amorphous HfO2 with 6.7 OH/nm², reaction O-H* + HfCp2Me2 → O-Hf(C5H5)Me2* + CpH (HfCp2Me2 = bis(cyclopentadienyl)dimethylhafnium) at a full inhibitor layer of bis(dimethylamino)dimethylsilane (bound by SiMe2(NMe2)2 + H* → SiC4H12N* + C2H7N; 1.7 per nm²), less one molecule per cell,, 1.19 nm² of surface per supercell
functional: ωB97M-V//r²SCAN+rVV10
remark: not checked against measurements; includes a rearrangement of the surface; one patch of a glass that a learned potential made
energy of the adsorbed products relative to the separated reactants: -0.85 eV